Calculated properties

- AgCl6Li2Tl (R3), Ge at the Tl position (Ge_{Tl}), substituted fraction x = 1/4: PBEsol+D3 (remark: doubtful: it includes the strain energy of another functional's geometry) energy of substitution 0.09 eV
- Hg8SeTe7 (P-42m), Bi substituting for Te (site 2 of 4), 1 in 14: PET-OMAD-S (machine-learned potential) energy of substitution 1.03 eV
- Fe$_6$Si (No. 166), Cr$_{\mathrm{Fe}}$ (next to 8 Fe), 1 in 24: r2SCAN meta-GGA (remark: doubtful) energy of substitution 0.72 eV
- δ-WN (P-6m2), As substituting for N, 1 in 18: PET-OMAD-S (machine-learned potential) energy of substitution 3.51 eV
- Ba$_3$Ga$_2$Al$_3$ (No. 194), In$_{\mathrm{Ga}}$, 1 in 8: HSE06 hybrid DFT energy of substitution 0.07 eV
- CaNb$_2$Ru$_3$ (No. 123), Mn$_{\mathrm{Ru}}$ (14-fold site), 1 in 12: DFT (PBEsol) energy of substitution 0.34 eV
- Ta$_3$Nb$_5$C$_4$ (No. 156), Hf$_{\mathrm{Ta}}$ (site 1 of 3), 1 in 12: r2SCAN meta-GGA energy of substitution -0.06 eV
- Sc$_4$In$_3$N$_7$ (No. 44), Al$_{\mathrm{In}}$ (site 3 of 3), 1 in 6: DFT (PBEsol) energy of substitution -2.59 eV
- WSi$_5$C$_6$ (No. 3), P$_{\mathrm{C}}$ (next to 3 Si and 1 W), 1 in 12: r2SCAN+SOC (remark: doubtful: it includes the strain energy of another functional's geometry) energy of substitution 0.96 eV
- eulytite (Bi$_4$Si$_3$O$_{12}$), Ir$_{\mathrm{Si}}$, 1 in 6: r2SCAN meta-GGA (remark: doubtful) energy of substitution 9.40 eV
- PdNb$_2$Te$_6$, Sn$_{\mathrm{Nb}}$ in a sheet, 1 in 6: rev-vdW-DF2 (remark: doubtful: it includes the strain energy of another functional's geometry) energy of substitution 2.23 eV
- ZrRu3C (Pm-3m), Ta substituting for Zr, 1 in 8: DFT (PBEsol) energy of substitution 0.86 eV
- Pt$_2$CuAl (No. 123), Ag$_{\mathrm{Cu}}$, 1 in 8: r2SCAN+rVV10 energy of substitution 0.90 eV
- trirutile Ta$_2$VO$_6$, Si$_{\mathrm{O}}$ (site 1 of 2), 1 in 24: OFR2 (remark: not the ground state; doubtful: it includes the strain energy of another functional's geometry) energy of substitution 8.10 eV
- Au$_4$CuSn$_3$ (No. 187), Ni$_{\mathrm{Cu}}$, 1 in 4: MACE-MPA-0 (machine-learned potential) energy of substitution 0.49 eV
- AsOF (No. 14), P$_{\mathrm{As}}$, 1 in 8: DFT-LDA (remark: doubtful: it includes the strain energy of another functional's geometry) energy of substitution -1.15 eV
- Hf$_2$ZrTi$_2$S$_{10}$ (No. 156), In$_{\mathrm{Ti}}$ (site 1 of 2), 1 in 6: HSE06 hybrid DFT (remark: doubtful: it includes the strain energy of another functional's geometry) energy of substitution 4.09 eV
- BaSi$_2$ (No. 212), As$_{\mathrm{Si}}$, 1 in 16: r2SCAN+D3(BJ) energy of substitution -0.37 eV
- Ca$_2$Pt$_3$CuGa$_4$ (No. 115), Ag$_{\mathrm{Cu}}$, 1 in 4: PET-MAD-S 1.6 (machine-learned potential) energy of substitution 0.06 eV
- Ba$_2$Zn$_6$Sn$_3$ (No. 157), Cs$_{\mathrm{Ba}}$, 1 in 6: PET-OMat-S (machine-learned potential) energy of substitution 1.78 eV
- Ta2VRu5 (Pbam), Ti substituting for V, 1 in 4: revTPSS (remark: doubtful: it includes the strain energy of another functional's geometry) energy of substitution -0.59 eV
- AgCd$_2$InSe$_4$ (No. 121), Zn$_{\mathrm{Ag}}$, 1 in 4: PET-MAD-S 1.6 (machine-learned potential) energy of substitution -0.67 eV
- InGa$_3$PAs$_3$ (No. 156), Se$_{\mathrm{P}}$, 1 in 4: r2SCAN+SOC (remark: doubtful: it includes the strain energy of another functional's geometry) energy of substitution 0.31 eV
- Sr2Zn4In3Ge (C222), Pb substituting for In (4-fold site), 1 in 9: PET-MAD-S 1.6 (machine-learned potential) energy of substitution 0.24 eV